amorphous SiO2 dried to 1.4 free OH per nm², with strained Si atoms exposed, bis(ethylcyclopentadienyl)ruthenium adsorbed on a full inhibitor layer of (dimethylamino)trimethylsilane (bound by SiMe3(NMe2) → SiC3H9* + C2H6N*; 0.7 per nm²), in-plane cell area 1.45 nm² by transition-state theory on optB88-vdW//r2SCAN+rVV10 (remark: not checked against measurements; one patch of a glass that a learned potential made; the slab has a lower form; with estimated vibrations) → Arrhenius activation energy of molecular desorption (250 °C) 1.24 eV, log10 of the rate constant of molecular desorption in s⁻¹ (150 °C) 3.5, log10 of the rate constant of molecular desorption in s⁻¹ (250 °C) 6.3, log10 of the rate constant of molecular desorption in s⁻¹ (350 °C) 8.2
amorphous HfO2 with 6.7 OH per nm², carrying the product of O-H* + CoCp2 → O-Co(C5H5)* + CpH, H2 adsorbed, 1.19 nm² cell by r2SCAN+rVV10 (remark: not checked against measurements; one patch of a glass that a learned potential made; the precursor's own reaction is doubtful; the reference surface relaxed to a lower form) → molecular adsorption energy (negative if bound) -0.07 eV
clean (110) surface of tungsten, tricarbonyl(trimethylenemethane)ruthenium adsorbed on a full inhibitor layer of aniline (bound by aniline → C6H6N* + ½ H2; 2.7 per nm²), in-plane cell area 1.48 nm² by r2SCAN+rVV10 → shortest distance from the molecule's H to an inhibitor's H 2.13 Å, height of the precursor's Ru above the undisturbed layer's top heavy atom 1.4 Å, net Bader charge of the adsorbed molecule -0.03 e
TiN(111), with a full layer of O in the places of the next N, and H on one O in three, carrying the product of O-H* + Ru(acac)2(CO)2 → O-Ru(acac)(CO)2* + Hacac, reaction Ru(acac)(CO)2* + H2 → RuH(CO)2* + Hacac, 1.62 nm² cell by r2SCAN+rVV10 (remark: the precursor's own reaction is doubtful) → length of the new Ru-H bond in the product 1.57 Å